First-principles data

In₂MgS₄ in R-3m, No. 166 by r2SCAN+rVV10 → calculated band gap 1.48 eV
CaSrBa₂S₄ in P2/m, No. 10 by HSE → volume 29.0 Å³ per atom
LaKAs in Imm2, No. 44, pressure: 2 GPa by GGA-PBEsol → density of states within about 0.2 eV of the Fermi level 0.617 states/eV per atom
Al₄CdAs₂P₂S in Pm, No. 6, -0.75% equibiaxial strain in (001) by GGA-PBEsol → calculated band gap 1.24 eV
Cr₃Ti₅C₂N₂ in C2, No. 5 by GGA-PBEsol → volume 11.5 Å³ per atom
SiCl3At in Pmn21 by PET-MAD-S 1.6+D3(BJ) (machine-learned potential) → shear modulus (Hill average) 3.45 GPa, Young's modulus (Hill average) 8.66 GPa, Poisson's ratio (Hill average) 0.256
Ga₆InN₄As₃ in R3m, No. 160, +0.5% equibiaxial strain in (0001) by rev-vdW-DF2 → density of states within about 0.4 eV of the Fermi level 0.110 states/eV per atom
MgIn2 in I4/mmm by r²SCAN → density of states within about 0.2 eV of the Fermi level 0.419 states/eV per atom, mean Fermi velocity 11.65 10⁵ m/s